At the rev-vdW-DF2 level, Br6 Cr1 Ru1 (No. 12) shows a net magnetic moment μ of 0.58 Bohr magnetons per atom.

At the N12 level, MoMnNi6 (P-6m2) shows a net magnetic moment μ of 0.53 Bohr magnetons per atom.

According to HSE, FeCo4Pt (P6/mmm) (+4.5% shear strain between [0001] and [11-20]) has a net magnetic moment μ of 1.88 Bohr magnetons per atom.

According to HSE, MoRuIrO6 (P-3m1) (at 2 GPa) has a net magnetic moment μ of 0.21 Bohr magnetons per atom.

At the GGA-PBEsol level, Cu1 N2 O8 Sr2 (No. 12) (remark: doubtful: two programs disagree under PBEsol) shows a net magnetic moment μ of 0.01 Bohr magnetons per atom.

According to GGA-PBEsol, Co5Al (P-62m) has a net magnetic moment μ of 1.10 Bohr magnetons per atom.

According to r²SCAN, Cs2 Cu1 H4 (No. 139) has a net magnetic moment μ of 0.14 Bohr magnetons per atom.

According to r²SCAN, Ba1 Fe1 Ni1 P2 (No. 22) has a net magnetic moment μ of 0.00 Bohr magnetons per atom.

According to HSE, Mn1 Se1 (No. 63) (cell parameters taken from TiSe) has a net magnetic moment μ of 2.50 Bohr magnetons per atom.

According to AM05, Co1 Cu5 (No. 65) (under an applied pressure of 5 GPa) has a net magnetic moment μ of 0.19 Bohr magnetons per atom.

According to r²SCAN, Ag4 Mn1 Pd3 (No. 71) (FM spin arrangement) has a net magnetic moment μ of 0.59 Bohr magnetons per atom.

According to GGA-PBEsol, Ag2 Ba1 S2 Se1 Te1 V1 (No. 1) (cell parameters taken from BaAg2HfTeS2Se) has a net magnetic moment μ of 0.12 Bohr magnetons per atom.

According to mBEEF, Ge1 Se1 U1 (No. 139) (uniaxially strained by +1.5% along [001], zero transverse strain) has a net magnetic moment μ of 0.72 Bohr magnetons per atom.

According to GGA-PBEsol, Al3 Ni1 S6 (No. 148) (cell parameters taken from V3NiS6) has a net magnetic moment μ of 0.09 Bohr magnetons per atom.

According to HSE, Co1 Pd1 Rh6 (No. 123) has a net magnetic moment μ of 0.37 Bohr magnetons per atom.

At the HSE level, Co3 Fe1 Mn1 Ni3 (No. 66) ((001) biaxial strain, ε = -1%) shows a net magnetic moment μ of 1.86 Bohr magnetons per atom.

At the HSE level, MnCN2 (P-6m2) (on the lattice of FeCN2) shows a net magnetic moment μ of 0.00 Bohr magnetons per atom.

At the r2SCAN+rVV10 level, Cl6 Cs2 Cu1 Ni1 (No. 164) shows a net magnetic moment μ of 0.30 Bohr magnetons per atom.

According to LDA, Co3 Fe1 Ge1 (No. 63) has a net magnetic moment μ of 1.29 Bohr magnetons per atom.

According to GGA-PBEsol, Mn1 Sn1 Zn4 (No. 160) has a net magnetic moment μ of 0.00 Bohr magnetons per atom.

According to r²SCAN, PdNi (Cmcm) (spins ferromagnetic) has a net magnetic moment μ of 0.54 Bohr magnetons per atom.

At the GGA-PBEsol level, Ag2 Gd1 In1 (No. 123) (33% unlike-species pairs, P4/mmm ordering) shows a net magnetic moment μ of 1.79 Bohr magnetons per atom.

According to r²SCAN, Co4Ag3Al (Cm) has a net magnetic moment μ of 0.84 Bohr magnetons per atom.

According to TASK, Cd1 Cr1 Pt2 (No. 123) (uniaxial [110] strain of +2.4%) has a net magnetic moment μ of 0.00 Bohr magnetons per atom.